| Crystal | Space group | System | Theory | Remark | Result |
|---|---|---|---|---|---|
| Ga8PGeAs5Sb | P1 | near configuration | PBEsol | doubtful: the reference from which the result counts may be unsound | E_int of the pair (< 0 for attraction) 0.049 eV |
| Ba2ZnIn | - | (110) film, about 14 Å thick, with Ca for the outermost Ba | HSE06 | - | DOS within ~0.2 eV of EF 0.656 states/eV per atom |
| Pb3SrO4 | Pm-3m | - | B1WC | doubtful: it includes the strain energy of another functional's geometry | ΔH_mix relative to SrO (Fm-3m) and PbO (Fm-3m) -35.68 meV atom⁻¹ |
| GaCo12Nb8SiGe2 | P3m1 | - | PBEsol | - | E_form -0.40 eV/atom |
| Pt2Al | - | (100) film, about 11 Å thick, with Au for the outermost Pt | HISS | - | calculated Eg 0.00 eV |
| In2SrI4 (100) | C2/m | 18.2 Å thick film | mBEEF | - | CBM depth below vacuum 3.27 eV |
| MgPd3Cu2 | P-3m1 | - | PET-MAD-S 1.6 (machine-learned potential) | without LO-TO splitting | highest phonon wavenumber at q = 0 (without LO–TO splitting) 294 cm^-1 |
| SrTe3 | P-421m | (100) surface, 7.8 Å film | r2SCAN | - | CBM depth below vacuum 4.33 eV |
| AuLaO3 (100) | P2_1/m | 3.8 Å thick film | PBEsol | - | IP 4.13 eV |
| Ga3CuPd4Y2 | P-4m2 | neutral Cu-on-Ga antisite (Cu_Ga) (5-fold site), 40-atom host supercell | r2SCAN | - | mean radial shift ⟨Δr⟩ of the defect's first neighbours (negative if inward) 0.012 Å; maximum displacement of a host atom from its unrelaxed position 0.196 Å |
| Al2Co2Si | P-3m1 | Cd-on-Al substitution (Cd_Al), sublattice concentration 1/12 | HSE06 | - | DOS within ~0.4 eV of EF 0.437 states/eV per atom |
| Ni4TiZr2Ge4 | Immm | - | r2SCAN | - | theoretical density 7.814 g/cm^3; mean nearest-neighbour distance 2.470 Å; unit-cell parameter a 3.905 Å; lattice parameter b 6.411 Å; lattice parameter c 12.83 Å; average bond length from Zr to its 6 closest atoms 2.808 Å |
| Sb2AsS2 | C2/m | Ir-on-Sb substitution (Ir_Sb) (5-fold site), sublattice concentration 1/12 | vdW-DF2 | doubtful: it includes the strain energy of another functional's geometry | substitution energy 0.60 eV |
| Lu2V3O8 | C2/m | - | HSE06 | - | magnetic moment 0.38 μ_B/atom |
| VPtGa | I4mm | neutral Pt-on-Ga antisite, 27-atom cell, from the pure elements | BEEF-vdW | doubtful: it includes the strain energy of another functional's geometry | formation energy E_f -0.51 eV |
| CuIr2O6 (100) | P4_2/mnm | 8.9 Å thick film | SevenNet-l3i5 (machine-learned potential) | - | surface energy γ 1.18 J m⁻² |